compound  symmetry  system  functional  remark  result
cubic Cs$_{2}$TlFeF$_{6}$  Fm$\bar{3}$m  -  DFT-HSE06  -  high-frequency dielectric constant 2.62; refraction index 1.62; double refraction 0.000; below-gap reflectance 0.056; electronic polarizability 16.4 Å³ per formula unit
trigonal SrAl$_{2}$H$_{2}$  P$\bar{3}$m1  -  HSE06 + spin-orbit coupling  -  undoped electrical conductivity over relaxation time along the a axis at 300 K 24 ×10¹⁸ per Ω m s; undoped electrical conductivity over relaxation time along the a axis at 600 K 28 ×10¹⁸ per Ω m s; undoped electrical conductivity over relaxation time along the a axis at 900 K 33 ×10¹⁸ per Ω m s; intrinsic c-axis conductivity normalised by the relaxation time τ at 300 K 15 ×10¹⁸ per Ω m s; intrinsic c-axis conductivity normalised by the relaxation time τ at 600 K 17 ×10¹⁸ per Ω m s; intrinsic c-axis conductivity normalised by the relaxation time τ at 900 K 20 ×10¹⁸ per Ω m s
CaBi2O6  P42/mnm  holes  HSE06 + spin-orbit coupling  -  Seebeck coefficient at 300 K and a carrier concentration of 1e+18 cm⁻³ 602 μV/K; Seebeck coefficient at 300 K and a carrier concentration of 1e+19 cm⁻³ 404 μV/K; Seebeck coefficient at 300 K and a carrier concentration of 1e+20 cm⁻³ 213 μV/K; Seebeck coefficient at 300 K and a carrier concentration of 1e+21 cm⁻³ 64 μV/K
rhombohedral Ag$_{3}$VSeS$_{3}$  R3m  -  r2SCAN+rVV10 and r2SCAN  -  largest longitudinal piezoelectric stress constant 0.08 C/m2; piezoelectric coefficient d$_{33}$ maximized over crystal orientation 8.4 pC/N; highest piezoelectric d constant for shear deformation 14.3 pC/N; magnitude of the hydrostatic piezoelectric coefficient d$_{h}$ 1.0 pC/N; longitudinal piezoelectric g constant maximised over direction 157 mV m/N; maximum piezoelectric coupling k² for the thickness mode 0.4 %
AlPO4  P6222  electrons  r2SCAN + spin-orbit coupling  -  Seebeck coefficient at 600 K and a carrier concentration of 1e+18 cm⁻³ -503 μV/K; Seebeck coefficient at 600 K and a carrier concentration of 1e+19 cm⁻³ -307 μV/K; Seebeck coefficient at 600 K and a carrier concentration of 1e+20 cm⁻³ -134 μV/K
orthorhombic NaCdSb  Pnma  -  r2SCAN and r2SCAN+rVV10  -  static ε$_{r}$ 22.6
triclinic ZnAl$_{2}$Se$_{3}$S  P1  -  DFT-r2SCAN  signs depend on the cell's orientation  piezoelectric strain tensor component d$_{11}$ 0.0 pC/N; piezoelectric strain tensor component d$_{12}$ 0.0 pC/N; piezoelectric strain tensor component d$_{13}$ 0.0 pC/N; piezoelectric strain tensor component d$_{14}$ -2.3 pC/N; piezoelectric strain tensor component d$_{15}$ -0.4 pC/N; piezoelectric strain tensor component d$_{16}$ 0.0 pC/N
trigonal CaSnTeO$_{6}$  P312  -  DFT-r2SCAN  -  mean on-site force constant Φ$_{ii}$ of Ca 104 N/m; mean on-site force constant Φ$_{ii}$ of Sn 455 N/m; mean on-site force constant Φ$_{ii}$ of Te 753 N/m; mean on-site force constant Φ$_{ii}$ of O 236 N/m
monoclinic CdZnTe$_{2}$  Cm  temperature: 300 K  r2SCAN+rVV10  -  phonon frequency at which cumulative κ$_{lat}$ reaches 50% of the total 25 1/cm; phonon frequency at which cumulative κ$_{lat}$ reaches 90% of the total 69 1/cm
orthorhombic Al$_{3}$O$_{3}$N  Pnma  -  DFT-r2SCAN  -  average phonon frequency of the Al atoms 432 1/cm; average phonon frequency of the O atoms 513 1/cm; average phonon frequency of the N atoms 673 1/cm
hexagonal Ba$_{3}$AsN  P6$_{3}$/mmc  electrons  HSE06 + spin-orbit coupling  -  maximum power factor divided by relaxation time at 300 K 6.1 ×10¹⁰ W/(m K² s); maximum power factor divided by relaxation time at 600 K 23 ×10¹⁰ W/(m K² s); maximum power factor divided by relaxation time at 900 K 46 ×10¹⁰ W/(m K² s)
monoclinic dicopper tin trisulfide  Cc  -  r2SCAN + spin-orbit coupling  The undoped crystal's own electrons and holes change the coefficient by 10 μV/K or more up to 10¹⁹ per cm³ at 300 K, up to 10²⁰ at 600 K and up to 10²⁰ at 900 K, and the second set's often at heavier doping and lower temperature too. Those values, of which some even have their sign reversed, hang on the gap, and on giving electrons and holes the same relaxation time. r2SCAN usually makes a gap too narrow. HSE06 gives these bands a gap of 0.57 eV  zero-doping Seebeck coefficient at 300 K in the third most conductive principal direction -87 μV/K; zero-doping Seebeck coefficient at 600 K in the third most conductive principal direction -71 μV/K; zero-doping Seebeck coefficient at 900 K in the third most conductive principal direction -61 μV/K